Calculated properties

| compound | symmetry | system | observed | functional | result |
|---|---|---|---|---|---|
| EuSiO3 (europium(II) metasilicate) | No. 36 | - | - | r2SCAN | density 5.24 g/cm³; formation energy with respect to competing phases 62 meV atom⁻¹; E_coh 6.21 eV atom⁻¹; density of states at the Fermi energy 0.11 per eV per atom |
| Ba2YInSe5 | No. 36 | - | - | r2SCAN | density 5.30 g/cm³; formation energy with respect to competing phases -4 meV atom⁻¹; E_coh 4.51 eV atom⁻¹ |
| Lu3Mg3Ga2B | No. 189 | spin-paired calculation | - | r2SCAN | density 7.03 g/cm³; E_coh 3.66 eV atom⁻¹; density of states at the Fermi energy 0.102 per eV per atom |
| Ta2RePd | P4/mmm | - | - | PBE | density 16.31 g/cm³; E_coh 7.18 eV atom⁻¹; density of states at the Fermi energy 0.82 per eV per atom |
| Y3Pt4Si4 | No. 71 | - | - | r2SCAN | density 9.44 g/cm³; formation energy with respect to competing phases 14 meV atom⁻¹; E_coh 6.11 eV atom⁻¹; density of states at the Fermi energy 0.58 per eV per atom |
| Ti3HgH3 | Pm-3n | - | - | r2SCAN | density 7.53 g/cm³; formation energy with respect to competing phases -11 meV atom⁻¹; E_coh 3.48 eV atom⁻¹; density of states at the Fermi energy 0.42 per eV per atom |
| Ca2Cr2Si2C | I4/mmm | - | - | r2SCAN | density 3.46 g/cm³; E_coh 4.33 eV atom⁻¹; density of states at the Fermi energy 0.41 per eV per atom |
| Co3O5(OH) | Pmn21 | - | - | r2SCAN | density 5.86 g/cm³; formation energy with respect to competing phases 7 meV atom⁻¹; E_coh 4.51 eV atom⁻¹ |
| Al2Si3O8(OH)2·H2O | P1 | no spin | - | r2SCAN+D4 | density 2.65 g/cm³ |
| ε-FeO(OH) | Pmn21 | - | FeO(OH) (goethite, Pnma): density = 4.28 g/cm³ (natural mineral, given as specific gravity) | r2SCAN | density 4.48 g/cm³; formation energy with respect to competing phases 11 meV atom⁻¹; E_coh 4.61 eV atom⁻¹ |
| Sr2CuO2I | No. 166 | - | - | r2SCAN+rVV10 | density 4.67 g/cm³; formation energy with respect to competing phases 35 meV atom⁻¹; E_coh 4.69 eV atom⁻¹ |
| Y2SbO2 | No. 139 | - | - | r2SCAN | density 5.61 g/cm³; E_coh 6.27 eV atom⁻¹; density of states at the Fermi energy 0.13 per eV per atom |